{"compound": "amorphous oxide of In and Zn in the atomic ratio 5:1", "system": "In atom (with a share of the trapped electrons; neighbours O at 2.16, 2.18, 2.26, 2.33 and 2.62 Å; nearest metal In at 2.76 Å; 2.53 Å from the defect) at interstitial H (charge -1; as a hydroxyl; nearest metals In at 2.5 Å, In at 2.6 Å, In at 2.6 Å, In at 2.7 Å and In at 3.0 Å)", "method": "LAK on r2SCAN geometries", "remark": "such values missed their lab check, which had only other elements; a learned potential made the glass; it may ionize in a larger cell; metals trap two of the electrons, and in HSE06 such forms are almost never as stable as charge +1; includes a lasting rearrangement of the glass", "quadrupole coupling C_Q of ¹¹⁵In [MHz]": -326, "field-gradient asymmetry η": 0.35}